GaAlSb2 (space group P-4m2), Ni on Ga's site, an ordered alloy, in the growth that favours it most, with chemical potentials relative to the elements of -0.86 eV for Ni and -0.41 eV for Ga
functional: r²SCAN+rVV10 with HSE06 band edges
remark: the defect may not keep this charge in a larger cell; not checked against measurements
defect formation energy at the valence band maximum (q = +1): 2.42 eV
defect formation energy at the valence band maximum (q = -3): 5.13 eV